Calculated properties

Zn8SbP7Se8S16 in Cm by r²SCAN+D4 -> bulk modulus B0 32 GPa
half-Heusler YNiBi in F-43m by r²SCAN -> bulk modulus B0 88 GPa